Bi2Br3F3 (P1), no spin / GGA-PBE / formation enthalpy -1.5 eV/atom
K₂Cd₂BP₃ (Cmcm, orthorhombic) / r²SCAN / formation enthalpy -0.3 eV/atom
Sr₂ReTcO₆ (P2₁/c, monoclinic) / r²SCAN / formation enthalpy -2.4 eV/atom
BaZn(O₂)₂ (I4̄2d, tetragonal) / r²SCAN / formation enthalpy -1.3 eV/atom
BaMg₅Sb₄ (Pmmn, orthorhombic) / r2SCAN+rVV10 / formation enthalpy -0.7 eV/atom
ordered CsSn₀.₅Ge₀.₅Br₃ (R3m, rhombohedral) / r2SCAN+rVV10 / formation enthalpy -1.3 eV/atom
potassium germanium tribromide (KGeBr₃) (Cmc2₁, orthorhombic) / r2SCAN+rVV10 / formation enthalpy -1.1 eV/atom
NaLi3N4 (Pm) / r²SCAN / formation enthalpy -0.3 eV/atom
LiTa₂W₂B₅ (Cmcm, orthorhombic) / GGA-PBE / formation enthalpy -0.5 eV/atom
Ce3Sn (Pm-3m) / GGA-PBE / formation enthalpy -0.4 eV/atom
CaPdZn (Pnma, orthorhombic) / r²SCAN / formation enthalpy -0.6 eV/atom
Pb₂Pt₅O₁₂ (R3̄, rhombohedral) / r2SCAN+rVV10 / formation enthalpy -0.7 eV/atom